Calculated properties

adsorbate-free Ir(111), C atom (bonded to O and 2 C, and to Ir of the surface; C-O 1.40 Å, C-C 1.44 to 1.50 Å, C-surface Ir 2.19 Å) of intact adsorbed Ir(acac)3, coverage 0.63 per nm² / RPBE ΔSCF on r2SCAN+rVV10 geometries (remark: its lab check passed, but had no case like this) / C 1s core-level binding energy (CLBE, Fermi-level reference, aligned to one measured peak): 285.72 eV
monoclinic ZrO2 (space group P21/c), Sc on Zr's site, charge +1, spin 1, about C1 symmetry, nucleus: Sc with 7 O at 2.10 to 2.22 Å, part of the defect, 2.16 Å from the atom with the most spin / PBEsol on HSE06 geometries (remark: transition-metal guests' couplings missed their lab check; a lower, rearranged state exists) / scandium-45 isotropic hyperfine constant: -9.57 MHz / anisotropic hyperfine constant b of ⁴⁵Sc (A∥ = a + 2b): 0.46 MHz
reaction SiH2Cl2* → SiH2Cl* + Cl* on Ru/Si-terminated CsCl-type RuSi(110) precovered with 14.4 Si per nm², 0.97 nm² cell / harmonic transition-state theory on RPBE//rev-vdW-DF2 (remark: the reactant is unbound in this method, so this means little) / lg(k_fwd/s⁻¹) at 200 °C: -1.1 / lg(k_fwd/s⁻¹) at 300 °C: 1.2 / lg(k_fwd/s⁻¹) at 400 °C: 2.8
Al(CH3)2 adsorbed on Al/Ir-terminated IrAl(110) precovered with 9.8 F per nm², 1.02 nm² cell / rev-vdW-DF2 (remark: the surface itself rearranges; an adsorbed state may be short-lived; the layer has a lower arrangement that the search missed; the search may have missed a lower arrangement of the layer; may include a further rebuilding of the surface) / Bader charge on the adsorbate (net): 0.94 e / adsorption-induced work function change: -0.81 eV / wavenumber of the stiffest harmonic adsorbate mode: 3013 cm^-1
amorphous mixed oxide of indium, gallium and zinc in the atomic proportions 3:1:1, In atom (neighbours O at 2.10, 2.12, 2.16, 2.16, 2.18 and 2.59 Å; nearest metal Zn at 2.90 Å; 2.96 Å from the defect) at interstitial H (charge +1; as a hydroxyl; nearest metals Ga at 2.4 Å, Zn at 2.4 Å, Zn at 2.7 Å, In at 3.0 Å and In at 3.2 Å) / r²SCAN (remark: not checked against measurements; a learned potential made the glass; without the cell's charged background, about 0.2 eV higher per unit of positive charge; with the core hole its sign may differ) / In 1s XPS binding energy shift (initial-state approximation) referenced to the mean of all In sites in the defect-free film: -0.22 eV / initial-state ΔBE(In 1s) vs. the same atom without the defect: 0.28 eV
protonolysis reaction RuCl3I(g) + HI(g) → RuCl2I2(g) + HCl(g) / PW6B95-D3(BJ) on a saddle from the learned potential OrbMol-v2 (remark: not checked against measurements; DFT didn't confirm this saddle; a ground state's spin is unsure) / Eel(TS) − ΣE_el(isolated reactants) for the singlet path: 28.7 kJ mol⁻¹
Si4O5N2 on Si(001), N atom (bonded to 3 Si at 1.72 to 1.76 Å; 3.4 Å from the defect's centre; 3.9 Å into the amorphous Si4O5N2 from the interface) at an N dangling bond (backed by two Si) with added F (charge 0; 3.7 Å into the amorphous Si4O5N2 from the interface) in a stack / HSE06 ΔSCF (remark: atoms' shifts narrowly missed their lab check; one small model of the interface) / N 1s core-level shift relative to the same atom in the defect-free structure: 0.26 eV
Ni (space group No. 225), suspended (111)-oriented film, 1.4 nm in thickness,, 7 atomic layers, 300 K, current along [10-1] / RPBE on rescaled PBEsol geometries (remark: not checked against measurements) / width-normalized ballistic conductance: 28.2 G₀/nm / Sharvin conductance per unit cross section GSh/A: 1.52 ×10¹⁵ S/m² / specific ballistic conductance (G/A) divided by its bulk value: 0.872 / fraction of bulk conductivity at the same constant scattering time: 0.862 / ratio of majority-spin to total ballistic conductance: 33 %
oxidative addition (OA) of gaseous HBr to gaseous Rh(acac)(CO) giving gaseous RhH(acac)Br(CO), acac: acetylacetonate / r2SCAN-D4//ωB97X-D3(BJ) (remark: the same calculation in ωB97M-V missed its lab check on transition metals' reaction enthalpies) / molar reaction enthalpy ΔrH at T = 298 K: -164.6 kJ mol⁻¹
aqueous conversion of [Fe(C2H8N2)3]³⁺ (octahedral, doublet, ligand bound by 6 amine N) to [Fe(C2H8N2)3]³⁺ (octahedral, sextet, ligand bound by 6 amine N), ligand, in any protonation state: ethylenediamine / LC-ωPBE-D3(BJ)/SMD//B3LYP-D4 with no outer waters (remark: not checked against measurements) / standard Gibbs free energy change at 25 °C: 39.2 kJ mol⁻¹
amorphous mixed oxide of indium, gallium and zinc in the atomic proportions 2:3:1, O atom (bonded to 2 In and 1 Ga; 3.04 Å from the defect) at an O vacancy (charge 0; the missing O was bonded to 2 In and 2 Ga; nearest metals In at 1.9 Å, Ga at 1.9 Å, Ga at 2.4 Å, In at 2.4 Å and In at 3.6 Å) / r²SCAN (remark: not checked against measurements; a learned potential made the glass; with the core hole its sign may differ) / O 1s XPS binding energy shift (initial-state approximation) referenced to the mean of all O sites in the defect-free film: 0.15 eV / initial-state ΔBE(O 1s) vs. the same atom without the defect: 0.08 eV
gaseous GaCl2(NMe2), name: dichloro(dimethylamido)gallium / G0W0@ωB97X-D3(BJ)//ωB97X-D3(BJ) (remark: not checked against measurements) / binding energy of the occupied level numbered 2 from the HOMO, degenerate sets counted once: 11.8 eV / binding energy of the occupied level numbered 3 from the HOMO, degenerate sets counted once: 11.8 eV / binding energy of the occupied level numbered 4 from the HOMO, degenerate sets counted once: 12.4 eV / binding energy of the occupied level numbered 5 from the HOMO, degenerate sets counted once: 12.7 eV / binding energy of the occupied level numbered 6 from the HOMO, degenerate sets counted once: 13.0 eV / binding energy of the occupied level numbered 7 from the HOMO, degenerate sets counted once: 13.6 eV
quartz (SiO2) (space group No. 154), substitutional fluorine on the oxygen site complexed with a missing oxygen atom, net spin 1 μB at charge 0 and 0 μB at charge -1, in a metastable form at charge -1 / HISS (remark: such barriers missed their lab check, and real ones can be far lower) / classical barrier for electron capture at charge state 0 (configuration-coordinate diagram): 0.03 eV / activation barrier for capture of an electron at charge 0, Marcus model: 0.03 eV
clean Ge(100)-p(2×2) with buckled dimers, band of the skeletal bend at N bonded to two C and Ge (mixed with the Ge-N stretch of N bonded to two C and Ge; motion of the slab's own bonds; one mode per cell) at the reacting site after the step SiMe3(NMe2) → SiMe3* + NMe2*, 1.3 nm² cell / PBEsol (remark: the product may have lower forms) / harmonic normal-mode frequency: 323 cm^-1
diffusion of the interstitial F along the Σ11 (113)[1-10] symmetric tilt grain boundary in L12 Al3Sc / r²SCAN (remark: not checked against measurements) / migration energy along [1-10]: 0.94 eV / migration energy along [33-2]: 1.32 eV / lowest-direction migration energy relative to bulk: 0.35 eV / migration barrier in the easiest direction minus the bulk's, plus the segregation energy: -0.97 eV
transition state of the second step of aqueous silicon–nitrogen bond cleavage by HF2⁻ in the silicon nitride model compound SiF3–NHSiF3, 3 further explicit waters, etchant at 1 mol/L, associative path; at this point: 2 H transfers / B3LYP-D4/C-PCM / silicon–nitrogen separation along the bond to the leaving group: 1.740 angstrom / unsigned wavenumber of the imaginary mode: 510 cm^-1
unpassivated GaAs(110) surface, etch step *GaCl2 + Cl2(g) → *GaCl2-Cl + Cl (on 1 As), where Cl is shared with Ga (Cl2 splitting its Cl-Cl bond; once the site has reacted with 2 Cl2), 1.35 nm² cell / HSE06-D3(BJ)//r2SCAN+rVV10 (remark: not checked against measurements) / reaction energy from separated reactants to product: -3.16 eV
Nb4N3 (space group No. 139), Re solute, rich limits set by the pure elements or spontaneous vacancies, ignoring other compounds / r²SCAN (remark: not checked against measurements; this route is in doubt) / equilibrium activation energy for diffusion by the interstitial mechanism, relative to its most stable site (Nb-rich limit): 7.80 eV / equilibrium activation energy for diffusion by the interstitial mechanism, relative to its most stable site (N-rich limit): 9.43 eV
amorphous In-Ga-O with In:Ga = 1:1, Ga atom (bonded to 4 O; 2.85 Å from the defect) at an O vacancy with one H 3.7 Å away (charge -1; as H on metal; the missing O was bonded to 1 In and 2 Ga; the metals nearest to the vacant site are In at 1.5 Å, In at 2.0 Å, In at 2.4 Å, In at 3.3 Å and Ga at 3.3 Å) / r²SCAN (remark: not checked against measurements; a learned potential made the glass; it may ionize in a larger cell; metals trap two of the electrons, and in HSE06 such forms are almost never as stable as charge +1; without the cell's charged background, about 0.2 eV higher per unit of positive charge; with the core hole its sign may differ) / Ga 1s XPS binding energy shift (initial-state approximation) referenced to the mean of all Ga sites in the defect-free film: 0.44 eV / initial-state ΔBE(Ga 1s) vs. the same atom without the defect: 0.02 eV
AlN, substitutional zirconium on the aluminum site complexed with a nitrogen self-interstitial, charge +1, spin 1/2, about C1 symmetry, nucleus: N with 4 Al at 1.86 to 1.91 Å, 2.79 Å from the atom with the most spin / HSE06 / ¹⁴N isotropic hyperfine coupling constant: 6.42 MHz / nitrogen-14 anisotropic hyperfine parameter (A∥ − a)/2: 1.73 MHz / e²Qq/h (¹⁴N): -0.45 MHz / η: 0.79 / local spin population from Voronoi analysis: 0.031 electrons / s-projected spin magnetization within the atom's PAW sphere: 0.003 electrons
interstitial hydrogen near the SiO2/Si(111) heterointerface, 0.8 Å into the amorphous SiO2 from interface 2, bonded to 1 O at charge +1, bonded to 1 Si at charge -1 / r²SCAN (remark: one site in one model; its rebonding leaves an atom further out short of a bond; the same calculation in HSE06 missed its lab check) / effective correlation energy U (negative for negative-U behavior), charge state 0: 0.15 eV
hydroxylated hexagonal La2O3(0001), with 10.0 OH per nm², surface O atom (bonded to 2 H and 2 La; donating 2 H bonds to O; 0.3 Å above the adsorbate-free surface's top heavy atom) beside reacted acetic acid (split into C2H3O2 (on La) and H (on O)), coverage 0.83 per nm² / r2SCAN on r2SCAN+rVV10 geometries (remark: one of several forms of this termination; the surface is metastable, as it has a lower form; other products may be lower; a little less sure, as it converged slowly) / atoms-in-molecules (AIM) charge on O with the core vacancy present and its charge counted: -0.87 e
amorphous ZrO2 on an amorphous Al2O3 substrate, O atom (bonded to 3 Al at 1.73 to 1.88 Å; 1.8 Å from the defect's centre; 4.8 Å into the amorphous Al2O3 from the interface) at an O vacancy (charge +2; 4.2 Å into the amorphous Al2O3 from the interface) in a stack / PBEsol ΔSCF on HSE06 geometries (remark: atoms' shifts narrowly missed their lab check; one small model of the interface; includes a wider rearrangement of the stack; includes this model's interface dipole) / ΔBE(O 1s) vs. the interior mean of defect-free amorphous ZrO2: 1.40 eV / initial-state term of the O 1s XPS chemical shift, measured from the mean peak position within the amorphous ZrO2 layer of the model without the defect: 0.09 eV / core-hole screening part of the oxygen 1s XPS peak shift from the mean position inside the defect-free amorphous ZrO2 layer: 1.31 eV
am-Al2O3 with a surface OH concentration of 7.2 per nm², N atom (bonded to 2 C and Hf, and to Al of the surface) of intact adsorbed Hf(NEtMe)4, coverage 0.45 per nm² / HSE06 ΔSCF on r2SCAN+rVV10 geometries (remark: its lab check passed, but had no case like this; one small patch, and a learned potential made the glass; the surface is metastable, as it has a lower form; at best metastable, as a reacted form is lower) / N 1s BE (vs. E_vac of the adsorbate-free surface, one-point calibration to experiment): 403.45 eV
4H-SiC (space group P63mc), Ge on Si's site next to Mg on Si's site, on the hexagonal site of Si and the quasi-cubic site of Si, net spin 3 μB at charge +1 and 2 μB at charge 0 / r²SCAN (remark: the pair isn't bound at some charges; such energies were too low in their lab check) / vertical emission energy for radiative electron capture at charge state +1: 2.38 eV / vertical optical transition energy for hole ionization at q = +1: 0.23 eV
bixbyite In2O3 (space group No. 206), substitutional aluminum on the indium site complexed with substitutional molybdenum on the indium site, in its lowest form at each charge / HSE06 (remark: an unsure charge correction; its two charges lie on unlike sites or axes; not checked against measurements) / rate of change with pressure of ET − EV for the (+3/+2) level: -17 meV/GPa / pressure dependence of the (+3/+2) level depth below EC, d(EC − ET)/dP: 54 meV/GPa
near-interface V_O, SiO2 on Si-strained Si0.5Ge0.5(001), 0.9 Å into the Si0.5Ge0.5 from interface 1, total charge 0, reaction: Si-Si + HCl → Si-Cl + H-Si / r2SCAN+rVV10 (remark: one path at one site in one model; not checked against measurements) / EIS relative to neutral site + HCl(g): 0.29 eV / transition-state energy relative to the isolated neutral site and gas-phase HCl: 0.80 eV / final-state energy, EFS, with the bare neutral site and HCl in the gas phase as the energy zero: -1.01 eV
Sb2Te3, recoiling Sb atom, tetradymite structure, bonded to 6 Te, 140-atom cell at 0 K, at r2SCAN+rVV10's lattice, kicked about 3° off [000-1], 49° from pointing at a bonded neighbour, on a line that passes 2.3 Å from the Sb atom 4.0 Å ahead, one trajectory after a recoil of 5.76 eV / r2SCAN molecular dynamics / ΔE_pot at 8.04 fs (relative to the pristine crystal): 0.11 eV / ΔE_pot at 11.76 fs (relative to the pristine crystal): 0.23 eV / ΔE_pot at 15.55 fs (relative to the pristine crystal): 0.39 eV / ΔE_pot at 23.35 fs (relative to the pristine crystal): 0.84 eV / ΔE_pot at 35.91 fs (relative to the pristine crystal): 1.76 eV / ΔE_pot at 50.48 fs (relative to the pristine crystal): 2.64 eV
an extra B atom in amorphous Ta2N, in one cell, at the highest saddle of the easiest endless path, with nearby atoms N 1.55, Ta 2.19, Ta 2.20, Ta 2.31, Ta 2.33, Ta 2.34, Ta 2.77 Å away, without zero-point energy / RPBE on rescaled r2SCAN geometries (remark: not checked against measurements; a most stable site has a host atom moved to another place, and a lower one may have been missed; an unconverged hop may be higher; for H in metallic glasses such barriers are mostly above the measured ones; a learned potential made the glass) / activation barrier for diffusion: 2.64 eV
ferroelectric orthorhombic HfO2, substitutional tungsten on the hafnium site, charge -1, spin 3/2, about C1 symmetry, nucleus: W with 6 O at 2.07 to 2.23 Å, part of the defect and with the most spin / HSE06 (remark: transition-metal guests' couplings missed their lab check; much of the isotropic part may be the PAW potential's error; the PAW potential made test molecules' isotropic parts too large; the electron may be partly the host's own; the orbital term is left out, and may be large; the isotropic part lacks core polarization; in a test radical the isotropic part was over 25% off the all-electron value) / isotropic component of the ¹⁸³W hyperfine interaction: -154 MHz
polar orthorhombic (Pca21) Hf0.5Zr0.5O2 with Y on 6.25% of the cation sites and Ta on 6.25% of the cation sites, clamped to the polar phase's (001) plane at +2% biaxial strain, in its own lowest orientation, one quasi-random Hf14Zr14Y2Ta2O64 cell / r2SCAN+rVV10 (remark: not checked against measurements) / pseudocubic short-axis length: 4.992 angstrom / intermediate pseudo-cubic cell parameter: 5.151 angstrom / pseudocubic long-axis length: 5.361 angstrom
NbC (space group Fm-3m), Ir on C's site / PBEsol on r2SCAN geometries (remark: not checked against measurements; the ideal crystal is unstable in this method) / solution energy of Ir relative to bulk Ir and diamond: 4.42 eV